Simulation summary

HSE06 gives Ge2Si3C2 (R3m) (under 6 GPa pressure) a theoretical band gap of 0.00 eV. r2SCAN+D3(BJ)-ATM predicts that InGaAlAs3 (Cc) has a formation energy of -0.47 eV/atom. PBEsol gives SnCsFBr2 (P21/m) (remark: doubtful: two programs disagree under PBEsol) a lowest optical phonon at the zone centre (negative if imaginary) of 31.86 cm⁻¹. PBEsol predicts that Al4Ga2P3As3 (P-4m2) (remark: without LO-TO splitting) has a highest zone-center phonon of 448 cm-1. PBEsol predicts that CsYCdI6 (P312) has an electron effective mass of 0.64 m_e. r²SCAN gives GaCa3N3 (P4/mmm) (remark: without LO-TO splitting) a highest zone-center phonon of 825 cm-1. HISS predicts that Cu2HgSnS4 (I-42m) (-1% uniaxial strain along [110]) has a volume of 21.2 Å³/atom. HSE06+D3(BJ) gives vanadium pentasulfide (V2S5) (P21/m) ((001) biaxial strain, ε = -0.5%) a volume of 19.0 Å³/atom.